- ZnTe (space group F-43m), coherent twin boundary on (111), a rotation twin: HSE06 on r2SCAN geometries (remark: not checked against measurements) fault energy 8.6 mJ/m²
- cubic hafnium(III) nitride (space group Fm-3m, No. 225), cation-centered coherent twin boundary (CTB) on (111): RPBE on r2SCAN geometries (remark: not checked against measurements) fault energy -23.4 mJ/m²